amorphous InGaZnO4, Si on Zn's site / HSE06 (remark: this method failed its lab check; a learned potential made the glass; often metastable; the carrier often lies away from the defect) / standard deviation over sites of the transition level above valence band (+2/0) 0.10 eV
amorphous Al₂O₃, point defect Oᵢ / HSE06 (remark: this method failed its lab check; a learned potential made the glass) / standard deviation over sites of the transition level above valence band (+1/0) 0.50 eV / standard deviation over sites of the transition level above valence band (0/-1) 0.31 eV / standard deviation over sites of the transition level above valence band (-1/-2) 0.26 eV / standard deviation over sites of the transition level above valence band (0/-2) 0.13 eV
amorphous Al₂HfO₅, point defect H_O / HSE06 (remark: this method failed its lab check; a learned potential made the glass; the carrier often lies away from the defect) / standard deviation over sites of the transition level above valence band (+1/0) 0.23 eV / standard deviation over sites of the transition level above valence band (0/-1) 0.54 eV / standard deviation over sites of the transition level above valence band (+1/-1) 0.32 eV